monoclinic CaTi2F10(100) surface (C2), terminated by 2 F, with CaTi2F6 beneath, from the bulk band edges | r2SCAN | IP: 10.4 eV
orthorhombic Sr3GeO (Pnma), substitutional B impurity at the Ge site | r2SCAN+rVV10 with HSE06 band edges | ZPL energy for electron capture by the 0 charge state: 0.41 eV | lattice relaxation energy for electron capture by the 0 charge state: 0.20 eV | average vibrational quantum for electron capture by a centre of charge 0: 25 meV | lower bound on the Huang–Rhys factor S for electron capture in charge state 0: 8.0 | classical ΔE_b for nonradiative electron capture at charge 0: 0.05 eV
trigonal Sn2As2Te5 (P-3m1), Te vacancy defect, Wyckoff position 2d (1/3, 2/3, 0.42) | r2SCAN+rVV10 with HSE06 band edges (remark: further charges may be stable) | (+2/0) thermodynamic transition level above the valence band edge: 0.08 eV | (+2/0) thermodynamic transition level below the conduction band edge: 0.21 eV
HgS0.238Te0.762 (P3221), random substitutional alloy | r2SCAN+rVV10 | formation energy from the elements: -0.2 eV per atom
hexagonal MgPdGa (P-62m) | r2SCAN | V/N: 16 Å3/atom
tetragonal Ga2AlSb3 (I-4m2), Ga vacancy defect | r2SCAN+rVV10 with HSE06 band edges | (0/-1) thermodynamic transition level above the valence band edge: 0.02 eV | (0/-1) thermodynamic transition level below the conduction band edge: 1.16 eV | (-1/-2) thermodynamic transition level above the valence band edge: 0.39 eV | (-1/-2) thermodynamic transition level below the conduction band edge: 0.79 eV | (-2/-3) thermodynamic transition level above the valence band edge: 0.67 eV | (-2/-3) thermodynamic transition level below the conduction band edge: 0.51 eV
tetragonal Cu2BeGeTe4(110) surface (I-4), CuBeTe2-terminated, with CuGeTe2 beneath | r2SCAN+rVV10 | work function φ: 5.3 eV
orthorhombic NbSe5 (Cmcm) | r2SCAN+rVV10 | interlayer spacing in the crystal: 6.80 angstrom | shortest interlayer contact distance d_min: 3.83 angstrom